According to r²SCAN, an O atom (bonded to 2 In and 1 Zn; 3.74 Å from the defect) at interstitial H (charge +1; as a hydroxyl; nearest metals Zn at 2.3 Å, In at 2.6 Å, In at 2.7 Å, In at 2.9 Å and In at 2.9 Å) in amorphous In-Ga-Zn oxide (In:Ga:Zn = 2:1:1) (remark: not checked against measurements; a learned potential made the glass; without the cell's charged background, about 0.2 eV higher per unit of positive charge; with the core hole its sign may differ) has an initial-state O 1s core-level binding energy shift relative to the O average in the defect-free film of -0.29 eV and an initial-state O 1s core-level shift (CLS) from the same atom's binding energy in the pristine structure of 0.04 eV.
According to r2SCAN on r2SCAN+rVV10 geometries, a Ta atom (in Cl4Ta; bonded to 4 Cl, and to 2 O of the surface) of the adsorbed product of the step O-H* + TaCl5 → O-TaCl4* + HCl on hydroxylated (-111) surface of monoclinic HfO2 with 2.3 terminal and 2.3 bridging OH groups per nm² (areal coverage of 0.76 per square nanometer) (remark: the product may have lower forms) has a ground-state QTAIM charge of Ta of 2.63 e, a net Bader charge of the core-ionized tantalum atom, core-hole charge included of 2.39 e and an adsorbate's uptake of Bader electrons in response to core ionisation (overstates the charge transfer) of 0.52.